Compound & Symmetry & System & Functional & Remark & Result & measured \\
\hline
cesium lead bromide Cs$_{2}$PbBr$_{4}$ & C2/m, No. 12 & - & DFT-PBEsol & - & lowest optical phonon at the zone centre (negative if imaginary) 36.58 cm⁻¹; mean electronic relative permittivity 3.751; long-wavelength refractive index (mean over directions) 1.937 & - \\
SrCaBr2 & R-3m & - & DFT-HSE06 & - & lowest optical phonon at the zone centre (negative if imaginary) 24.27 cm⁻¹ & - \\
β-Al$_{2}$TiO$_{5}$ & - & +2.4% uniaxial strain along [010], other dimensions held & DFT-r2SCAN & - & lowest optical phonon at the zone centre (negative if imaginary) 150.7 cm⁻¹; mean electronic relative permittivity 3.867; long-wavelength refractive index (mean over directions) 1.966 & unstrained Al2TiO5 (Cmcm): refractive index = 2.06 (at 589 nm, greatest principal value) \\
calcium fluoride CaF$_{2}$ & Fm$\bar{3}$m, No. 225 & +3.38% shear strain between [110] and [001] & DFT (LDA) & - & lowest optical phonon at the zone centre (negative if imaginary) 266.4 cm⁻¹ & - \\
Zr$_{2}$AgAl intermetallic & P4/mmm, No. 123 & +0.5% uniaxial strain along [110] & EAM (force field) & - & lowest optical phonon at the zone centre (negative if imaginary) 79.58 cm⁻¹ & - \\
CdAl$_{4}$As$_{4}$Te & R3m, No. 160 & - & DFT-PBEsol & - & lowest optical phonon at the zone centre (negative if imaginary) 27.47 cm⁻¹ & - \\
Ag2Cu & I4/mcm & - & PET-OMAD-S (machine-learned potential) & - & lowest optical phonon at the zone centre (negative if imaginary) 64.56 cm⁻¹ & - \\
SrTiP2O8 & P-3 & - & DFT-r2SCAN & - & lowest optical phonon at the zone centre (negative if imaginary) 69.18 cm⁻¹ & - \\
AlB$_{3}$P$_{2}$As$_{2}$ & P3m1, No. 156 & +2% biaxial strain in the (0001) plane, other dimensions held & DFT-r2SCAN & - & lowest optical phonon at the zone centre (negative if imaginary) 77.31 cm⁻¹ & - \\
ordered Rb$_{2}$NaP$_{0.5}$As$_{0.5}$ & P$\bar{6}$m2, No. 187 & on the lattice of K4Na2PAs & DFT-HSE06 & - & lowest optical phonon at the zone centre (negative if imaginary) 53.12 cm⁻¹ & - \\
TiZrSnS6 & Cm & +1.6% biaxial strain in the (001) plane, other dimensions held & MACE-MPA-0+D3(BJ) (machine-learned potential) & - & lowest optical phonon at the zone centre (negative if imaginary) -89.34 cm⁻¹ & - \\
ordered MnIn$_{0.5}$Ga$_{0.5}$ & P4/mmm, No. 123 & - & DFT-HSE06 & - & lowest optical phonon at the zone centre (negative if imaginary) 75.51 cm⁻¹ & - \\
BaHgAsH & P4/nmm, No. 129 & -1% biaxial strain in the (001) plane & DFT-HSE06 & doubtful: it relaxed to a cell whose proportions differ from the given one's by over 8% & lowest optical phonon at the zone centre (negative if imaginary) -29.75 cm⁻¹ & - \\
LaZrNi2 & Amm2 & - & DFT-PBEsol & - & lowest optical phonon at the zone centre (negative if imaginary) 86.44 cm⁻¹ & - \\
ordered W$_{0.75}$Mo$_{0.25}$Se$_{2}$ & P$\bar{6}$m2, No. 187 & - & GFN1-xTB (tight binding) & doubtful: it relaxed to a cell whose proportions differ from the given one's by over 8% & lowest optical phonon at the zone centre (negative if imaginary) 14.82 cm⁻¹ & - \\
beryllium copper chloride BeCu$_{2}$Cl$_{4}$ & I$\bar{4}$2m, No. 121 & at 4 GPa & DFT-HSE06 & - & lowest optical phonon at the zone centre (negative if imaginary) 59.60 cm⁻¹ & - \\
HfSnGe$_{2}$O$_{8}$ & Pmmm, No. 47 & - & DFT-PBEsol & - & lowest optical phonon at the zone centre (negative if imaginary) 83.29 cm⁻¹; mean electronic relative permittivity 4.729; long-wavelength refractive index (mean over directions) 2.175 & - \\
TeOF2 & P1 & - & rVV10 & - & lowest optical phonon at the zone centre (negative if imaginary) 131.0 cm⁻¹ & - \\
Sn$_{2}$Si$_{5}$C & Cmm2, No. 35 & - & PET-OMat-S (machine-learned potential) & - & lowest optical phonon at the zone centre (negative if imaginary) 72.95 cm⁻¹ & - \\
ordered Cd$_{0.75}$Zn$_{0.25}$S$_{0.75}$Te$_{0.25}$ & Pm, No. 6 & +0.5% biaxial strain in the (010) plane & Stillinger-Weber (force field) & - & lowest optical phonon at the zone centre (negative if imaginary) 78.90 cm⁻¹ & - \\
In4GaAs5 & Imm2 & -3% uniaxial strain along [100], other dimensions held & DFT-PBEsol & - & lowest optical phonon at the zone centre (negative if imaginary) 42.00 cm⁻¹ & - \\
ordered Ti$_{3}$Ge$_{0.5}$Si$_{0.5}$ & P$\bar{6}$m2, No. 187 & - & PET-OMat-S (machine-learned potential) & - & lowest optical phonon at the zone centre (negative if imaginary) 67.33 cm⁻¹ & - \\
potassium palladium chloride K$_{2}$PdCl$_{4}$ & P4/mmm, No. 123 & - & DFT-PBEsol & - & lowest optical phonon at the zone centre (negative if imaginary) 79.42 cm⁻¹; lattice thermal conductivity along the c axis at 300 K 0.623 W/(m K) & - \\
Y2PdAg & P4/mmm & -1% biaxial strain in the (110) plane & DFT-HSE06 & - & lowest optical phonon at the zone centre (negative if imaginary) 80.10 cm⁻¹ & - \\
Ba$_{2}$YO$_{3}$F & P4/nmm, No. 129 & - & DFT-PBEsol & - & lowest optical phonon at the zone centre (negative if imaginary) -40.29 cm⁻¹; mean electronic relative permittivity 3.777; long-wavelength refractive index (mean over directions) 1.944; birefringence (extraordinary less ordinary index) -0.027 & - \\
TiNbO4 & I-4m2 & -1% uniaxial strain along [001] & SevenNet-0 (machine-learned potential) & - & lowest optical phonon at the zone centre (negative if imaginary) 77.31 cm⁻¹ & - \\
BaZnGa$_{2}$Al intermetallic & I$\bar{4}$m2, No. 119 & +2% uniaxial strain along [001], other dimensions held & DFT-r2SCAN & - & lowest optical phonon at the zone centre (negative if imaginary) 74.47 cm⁻¹ & - \\
delafossite CuInO2 & R-3m & +3.6% shear strain between [0001] and [1-100] & SevenNet-0 (machine-learned potential) & - & lowest optical phonon at the zone centre (negative if imaginary) 108.8 cm⁻¹ & - \\
ordered Hf$_{0.2}$Zr$_{0.8}$Se$_{2}$ & P$\bar{3}$m1, No. 164 & +2% uniaxial strain along [11-20] & r2SCAN+rVV10 & - & lowest optical phonon at the zone centre (negative if imaginary) 13.38 cm⁻¹ & - \\
PbZn3Se3Te & R3m & on the lattice of CdZn3Se3Te & DFT-PBEsol & - & lowest optical phonon at the zone centre (negative if imaginary) -27.47 cm⁻¹ & - \\
ZrAuRh intermetallic & I4mm, No. 107 & - & DFT-PBEsol & - & lowest optical phonon at the zone centre (negative if imaginary) 117.3 cm⁻¹ & - \\
ZrV3C4 & Pmm2 & - & DFT-HSE06 & - & lowest optical phonon at the zone centre (negative if imaginary) 129.3 cm⁻¹ & - \\